Task: estimate the a learned potential, on a structure that the potential relaxed and DFT didn't result for TlPdSb2O8 [Immm, #71].
Answer: MLIP-relaxed volume (no DFT relaxation) 12.18 Å³/atom, energy of formation ΔEf from a machine-learned interatomic potential at the geometry optimized with that potential rather than DFT -1.155 eV atom⁻¹ and energy relative to competing phases from a machine-learning potential, on a geometry optimized with the potential but not with DFT 50 meV per atom

Task: estimate the a learned potential, on a structure that the potential relaxed and DFT didn't result for Si7B48As12S8 [C2, #5].
Answer: MLIP-relaxed volume (no DFT relaxation) 12.64 Å³/atom, energy of formation ΔEf from a machine-learned interatomic potential at the geometry optimized with that potential rather than DFT -0.226 eV atom⁻¹ and energy relative to competing phases from a machine-learning potential, on a geometry optimized with the potential but not with DFT 64 meV per atom

Task: estimate the a learned potential, on a structure that the potential relaxed and DFT didn't result for KTl5S3 [Cm, #8].
Answer: MLIP-relaxed volume (no DFT relaxation) 29.59 Å³/atom, energy of formation ΔEf from a machine-learned interatomic potential at the geometry optimized with that potential rather than DFT -0.462 eV atom⁻¹ and energy relative to competing phases from a machine-learning potential, on a geometry optimized with the potential but not with DFT 23 meV per atom

Q: What does a learned potential, on a structure that the potential relaxed and DFT didn't give for K2LiWO3F3 [R3m]?
A: The MLIP-relaxed volume (no DFT relaxation) is 13.15 Å³/atom, the energy of formation ΔEf from a machine-learned interatomic potential at the geometry optimized with that potential rather than DFT is -2.758 eV atom⁻¹ and the energy relative to competing phases from a machine-learning potential, on a geometry optimized with the potential but not with DFT is -7 meV per atom.

Q: What does a learned potential, on a structure that the potential relaxed and DFT didn't give for TlV2O2F5 [I4/mmm, #139]?
A: The MLIP-relaxed volume (no DFT relaxation) is 13.11 Å³/atom, the energy of formation ΔEf from a machine-learned interatomic potential at the geometry optimized with that potential rather than DFT is -2.620 eV atom⁻¹ and the energy relative to competing phases from a machine-learning potential, on a geometry optimized with the potential but not with DFT is 50 meV per atom.

Q: What does a learned potential, on a structure that the potential relaxed and DFT didn't give for Ba2Fe3As4 [Pmmm, #47]?
A: The MLIP-relaxed volume (no DFT relaxation) is 21.68 Å³/atom, the energy of formation ΔEf from a machine-learned interatomic potential at the geometry optimized with that potential rather than DFT is -0.600 eV atom⁻¹ and the energy relative to competing phases from a machine-learning potential, on a geometry optimized with the potential but not with DFT is 80 meV per atom.

Task: estimate the a learned potential, on a structure that the potential relaxed and DFT didn't result for KFeI4 [P4/nbm, #125].
Answer: MLIP-relaxed volume (no DFT relaxation) 41.22 Å³/atom

Task: estimate the a learned potential, on a structure that the potential relaxed and DFT didn't result for Mn2CoSb2 [Ibam, #72].
Answer: MLIP-relaxed volume (no DFT relaxation) 18.61 Å³/atom, energy of formation ΔEf from a machine-learned interatomic potential at the geometry optimized with that potential rather than DFT -0.137 eV atom⁻¹ and energy relative to competing phases from a machine-learning potential, on a geometry optimized with the potential but not with DFT 62 meV per atom